Computed values

At the HSE06 level, ordered In$_{0.5}$Ga$_{0.5}$O [#194] (lattice fixed to that of InAlO$_2$) shows a calculated bandgap energy of 0.0 eV. At the PBE+D3(BJ) level, 1T-VTe$_2$ shows an intraband plasma frequency ω$_p$ (E ∥ c) of 1.962 eV, a direction-averaged ρλ of 21.43 10⁻¹⁶ Ω m², a (ρλ)_ab of 16.84 10⁻¹⁶ Ω m² and a ρλ along the c-axis of 47.22 10⁻¹⁶ Ω m².